{"formula": "Zr2CuSi4", "sg": "No. 63", "case": "(001)-oriented surface, Zr2CuSi4 termination above Zr2CuSi4", "xc": "r²SCAN", "Δz of surface Zr (positive away from the slab center) [Å]": -0.08, "Δz of surface Cu (positive away from the slab center) [Å]": -0.06}
{"formula": "BiZr2O2", "sg": "I4/mmm", "case": "(101) surface, ending in half a plane of Bi over O", "xc": "r²SCAN", "Δz of surface Bi (positive away from the slab center) [Å]": -0.01}
{"formula": "FeB-type titanium monosilicide", "sg": "No. 62", "case": "(001)-oriented surface, Ti termination above Si", "xc": "r²SCAN", "Δz of surface Ti (positive away from the slab center) [Å]": -0.16}
{"formula": "Ca3Cu4Al2", "sg": "No. 12", "case": "(20-1)-oriented surface, a half-occupied layer of Ca termination above Ca and Cu", "xc": "r²SCAN", "Δz of surface Ca (positive away from the slab center) [Å]": -0.24}
{"formula": "La3AlO", "sg": "No. 221", "case": "(111)-oriented surface, a half-occupied layer of O termination above La3Al", "xc": "r²SCAN+rVV10", "Δz of surface O (positive away from the slab center) [Å]": -0.40}
{"formula": "MnSn2", "sg": "I4/mcm", "case": "(101) surface, ending in Sn over Mn", "xc": "r²SCAN", "Δz of surface Sn (positive away from the slab center) [Å]": -0.10}
{"formula": "Magnéli phase tetravanadium heptoxide", "case": "(001)-oriented surface, O termination above VO", "xc": "r²SCAN", "Δz of surface O (positive away from the slab center) [Å]": -0.04}
{"formula": "La2Rh3Ir", "sg": "No. 166", "case": "(01-12)-oriented surface, a half-occupied layer of Rh termination above La", "xc": "r²SCAN", "Δz of surface Rh (positive away from the slab center) [Å]": -0.22}
{"formula": "SrNi2Ge", "sg": "P63/mmc", "case": "(10-11) surface, ending in half a plane of Ge over Ni", "xc": "r²SCAN", "Δz of surface Ge (positive away from the slab center) [Å]": -0.18}
{"formula": "C2H5CdN3O5S", "sg": "No. 2", "case": "(110)-oriented surface, H termination above H, H, H, O, O, CN and H", "xc": "r²SCAN+rVV10", "Δz of surface H (positive away from the slab center) [Å]": -0.10}
{"formula": "alpha-BaSn(PO4)2", "case": "(11-2)-oriented surface, O termination above O and 2 O", "xc": "r²SCAN", "Δz of surface O (positive away from the slab center) [Å]": -0.20}
{"formula": "Ru2CrGe", "sg": "Fm-3m", "case": "(110) surface, ending in Ru2CrGe over Ru2CrGe", "xc": "r²SCAN", "Δz of surface Ru (positive away from the slab center) [Å]": -0.11, "Δz of surface Ge (positive away from the slab center) [Å]": 0.09, "Δz of surface Cr (positive away from the slab center) [Å]": 0.00}
{"formula": "CaAg4", "sg": "No. 87", "case": "(110)-oriented surface, Ag termination above Ag and Ca", "xc": "r²SCAN", "Δz of surface Ag (positive away from the slab center) [Å]": -0.13}
{"formula": "rock-salt silver chloride", "case": "(110)-oriented surface, AgCl termination above AgCl", "xc": "r²SCAN", "Δz of surface Ag (positive away from the slab center) [Å]": -1.57, "Δz of surface Cl (positive away from the slab center) [Å]": 0.85}
{"formula": "Zr3WN6", "sg": "Cmc21", "case": "(110) surface, ending in N over ZrN", "xc": "r²SCAN", "Δz of surface N (positive away from the slab center) [Å]": -0.11}
{"formula": "HfFeGa5", "sg": "No. 123", "case": "(112)-oriented surface, 2 Ga termination above HfFeGa", "xc": "r²SCAN", "Δz of surface Ga (positive away from the slab center) [Å]": 0.20}
{"formula": "tin diselenide (SnSe2)", "sg": "No. 166", "case": "(0001)-oriented surface, Se termination above Sn", "xc": "r²SCAN+rVV10", "Δz of surface Se (positive away from the slab center) [Å]": 0.00}
{"formula": "rhodium vanadate (RhVO4)", "sg": "No. 63", "case": "(110)-oriented surface, V termination above O", "xc": "r²SCAN", "Δz of surface V (positive away from the slab center) [Å]": -1.30}
{"formula": "Zr2N2S", "sg": "No. 194", "case": "(10-10)-oriented surface, a half-occupied layer of S termination above ZrN", "xc": "r²SCAN", "Δz of surface S (positive away from the slab center) [Å]": 0.06}
{"formula": "TiWN2", "sg": "P4/mmm", "case": "(100) surface, ending in half a plane of WN over TiN", "xc": "r²SCAN", "Δz of surface W (positive away from the slab center) [Å]": -0.41, "Δz of surface N (positive away from the slab center) [Å]": -0.15}
{"formula": "C9H10CeNO12", "sg": "P-1", "case": "(100) surface, ending in H over O (out of HO), H (out of HO) and 2 O", "xc": "r²SCAN+rVV10", "Δz of surface H (positive away from the slab center) [Å]": -0.22}
{"formula": "Zr6CN", "sg": "No. 163", "case": "(10-10)-oriented surface, Zr4C termination above Zr4N2", "xc": "r²SCAN", "Δz of surface C (positive away from the slab center) [Å]": -0.20}
{"formula": "Ga3AlP4", "sg": "I-42m", "case": "(102) surface, ending in Ga3AlP4 over Ga3AlP4", "xc": "r²SCAN", "Δz of surface P (positive away from the slab center) [Å]": 0.19, "Δz of surface Ga (positive away from the slab center) [Å]": -0.42, "Δz of surface Al (positive away from the slab center) [Å]": -0.41}
{"formula": "Co2(SeO3)F2", "sg": "No. 62", "case": "(010)-oriented surface, F termination above Co", "xc": "r²SCAN+U", "Δz of surface F (positive away from the slab center) [Å]": 0.16}
{"formula": "VSb2O5", "sg": "Pnma", "case": "(001) surface, ending in half a plane of O over half a plane of Sb, half a plane of V, half a plane of O, half a plane of O, O, half a plane of O, half a plane of V, half a plane of Sb, 2 Sb, V, 2 O, half a plane of O and 4 O", "xc": "r²SCAN+U", "Δz of surface O (positive away from the slab center) [Å]": -0.07}
{"formula": "alpha-cesium pentaborate", "case": "(011)-oriented surface, B termination above O", "xc": "r²SCAN", "Δz of surface B (positive away from the slab center) [Å]": 0.06}
{"formula": "full-Heusler Fe2NbAl", "sg": "No. 225", "case": "(100)-oriented surface, a half-occupied layer of Fe termination above NbAl", "xc": "r²SCAN", "Δz of surface Fe (positive away from the slab center) [Å]": -0.25}
{"formula": "La5RuPb3", "sg": "No. 193", "case": "(11-20)-oriented surface, La termination above 2 Pb", "xc": "r²SCAN", "Δz of surface La (positive away from the slab center) [Å]": -0.11}
{"formula": "YCu2", "sg": "No. 74", "case": "(101)-oriented surface, 2 Cu termination above Y", "xc": "r²SCAN", "Δz of surface Cu (positive away from the slab center) [Å]": -0.09}
{"formula": "A15 V3Ir", "sg": "Pm-3n", "case": "(110) surface, ending in half a plane of V over V and Ir", "xc": "r²SCAN", "Δz of surface V (positive away from the slab center) [Å]": -0.19}
{"formula": "DyAuAl", "sg": "No. 62", "case": "(101)-oriented surface, Dy2Au termination above Al", "xc": "r²SCAN", "Δz of surface Dy (positive away from the slab center) [Å]": -0.12, "Δz of surface Au (positive away from the slab center) [Å]": -0.34}
{"formula": "Ga4SnSb2Se", "sg": "No. 121", "case": "(101)-oriented surface, a half-occupied layer of Sn termination above Ga", "xc": "r²SCAN+rVV10", "Δz of surface Sn (positive away from the slab center) [Å]": 0.03}